Simulation summary

When W2Ir5Pt (space group #38) is calculated with r2SCAN-L, the density of electronic states g(E) within roughly 0.4 eV on either side of the Fermi level is 0.684 states/eV per atom.
When a neutral La vacancy in LaZrGe (space group I4/mmm) (30-atom cell) is calculated with vdW-DF-cx, the density of electronic states g(E) within roughly 0.4 eV on either side of the Fermi level is 1.152 states/eV per atom.